Simulation summary

We ran GGA-PBEsol on Li2AuSn2 (space group I41/amd) and found that its electrical resistivity of a square nanowire 8 nm wide at 300 K is 33.2 μΩ·cm.
When the nickel indium lead sulfide Ni₃InPbS₂ (space group No. 166) is calculated with GGA-PBEsol, the electrical resistivity of a square nanowire 8 nm wide at 300 K is 44.9 μΩ·cm.
When K2PtC6Sb2 (space group P-3m1) is calculated with GGA-PBEsol, the electrical resistivity of a square nanowire 8 nm wide at 300 K is 29.1 μΩ·cm.
We ran GGA-PBEsol on intermetallic NiPtAl₂ (space group No. 225) and found that its electrical resistivity of a square nanowire 8 nm wide at 300 K is 24.2 μΩ·cm.
When intermetallic LaInBi₂ (space group No. 63) is calculated with GGA-PBEsol, the electrical resistivity of a square nanowire 8 nm wide at 300 K is 50.0 μΩ·cm.
We ran GGA-PBEsol on the scandium titanium germanide ScTiGe (space group No. 129) and found that its electrical resistivity of a square nanowire 8 nm wide at 300 K is 45.9 μΩ·cm.
When RaRu2P2 (space group I4/mmm) is calculated with GGA-PBEsol, the electrical resistivity of a square nanowire 8 nm wide at 300 K is 42.7 μΩ·cm.
We ran GGA-PBEsol on Heusler YAg₂In and found that its electrical resistivity of a square nanowire 8 nm wide at 300 K is 34.8 μΩ·cm.
We ran GGA-PBEsol on LaAuAl4Ge2 (space group R-3m) and found that its electrical resistivity of a square nanowire 8 nm wide at 300 K is 34.0 μΩ·cm.
When intermetallic TaNb (space group No. 221) is calculated with GGA-PBEsol, the electrical resistivity of a square nanowire 8 nm wide at 300 K is 19.1 μΩ·cm.
We ran GGA-PBEsol on the rhodium zirconium nitride RhZr₂N₂ (space group No. 139) and found that its electrical resistivity of a square nanowire 8 nm wide at 300 K is 16.5 μΩ·cm.
When intermetallic LiNi₃Sn₂ (space group No. 191) is calculated with GGA-PBEsol, the electrical resistivity of a square nanowire 8 nm wide at 300 K is 11.7 μΩ·cm.
When intermetallic LiBaSn₃ (space group No. 107) is calculated with GGA-PBEsol, the electrical resistivity of a square nanowire 8 nm wide at 300 K is 34.8 μΩ·cm.
We ran GGA-PBEsol on LaRu₂GeSi (space group No. 107) and found that its electrical resistivity of a square nanowire 8 nm wide at 300 K is 18.5 μΩ·cm.
We ran GGA-PBEsol on rock-salt ScAs and found that its electrical resistivity of a square nanowire 8 nm wide at 300 K is 47.4 μΩ·cm.
We ran GGA-PBEsol on the lithium rhodium germanide LiRh₂Ge (space group No. 225) and found that its electrical resistivity of a square nanowire 8 nm wide at 300 K is 16.8 μΩ·cm.
We ran GGA-PBEsol on intermetallic Ru₂GaAl₂ (space group No. 139) and found that its electrical resistivity of a square nanowire 8 nm wide at 300 K is 16.9 μΩ·cm.
When the hafnium niobium nitride HfNbN₂ (space group No. 194) is calculated with GGA-PBEsol, the electrical resistivity of a square nanowire 8 nm wide at 300 K is 33.7 μΩ·cm.
When K2Cd2SnP (space group P4/nmm) is calculated with GGA-PBEsol, the electrical resistivity of a square nanowire 8 nm wide at 300 K is 43.5 μΩ·cm.
We ran GGA-PBEsol on intermetallic BaAgSn₃ (space group No. 107) and found that its electrical resistivity of a square nanowire 8 nm wide at 300 K is 30.0 μΩ·cm.
We ran GGA-PBEsol on the calcium rhodium nitride CaRhN (space group No. 131) and found that its electrical resistivity of a square nanowire 8 nm wide at 300 K is 13.9 μΩ·cm.
We ran GGA-PBEsol on the zirconium nickel phosphide ZrNiP (space group No. 194) and found that its electrical resistivity of a square nanowire 8 nm wide at 300 K is 42.5 μΩ·cm.
We ran GGA-PBEsol on YNi₂SiP (space group No. 107) and found that its electrical resistivity of a square nanowire 8 nm wide at 300 K is 17.4 μΩ·cm.
When the calcium palladium antimonide Ca₂Pd₃Sb (space group No. 166) is calculated with GGA-PBEsol, the electrical resistivity of a square nanowire 8 nm wide at 300 K is 18.3 μΩ·cm.
We ran GGA-PBEsol on Sc₂InC MAX phase and found that its electrical resistivity of a square nanowire 8 nm wide at 300 K is 33.0 μΩ·cm.
We ran GGA-PBEsol on the potassium ruthenium arsenide KRuAs (space group No. 129) and found that its electrical resistivity of a square nanowire 8 nm wide at 300 K is 45.8 μΩ·cm.
We ran GGA-PBEsol on the lanthanum copper chloride La₃CuCl₃ (space group No. 221) and found that its electrical resistivity of a square nanowire 8 nm wide at 300 K is 148.1 μΩ·cm.
We ran GGA-PBEsol on the potassium strontium copper phosphide KSrCu₂P₂ (space group No. 164) and found that its electrical resistivity of a square nanowire 8 nm wide at 300 K is 20.8 μΩ·cm.
We ran GGA-PBEsol on Sc2ON (space group R-3m) and found that its electrical resistivity of a square nanowire 8 nm wide at 300 K is 22.4 μΩ·cm.
We ran GGA-PBEsol on L21 Cu₂ZrAl and found that its electrical resistivity of a square nanowire 8 nm wide at 300 K is 28.3 μΩ·cm.
When intermetallic Cs₂PtHgCd (space group No. 71) is calculated with GGA-PBEsol, the electrical resistivity of a square nanowire 8 nm wide at 300 K is 29.2 μΩ·cm.
When the zirconium indium carbide Zr₄InC₃ (space group No. 166) is calculated with GGA-PBEsol, the electrical resistivity of a square nanowire 8 nm wide at 300 K is 36.4 μΩ·cm.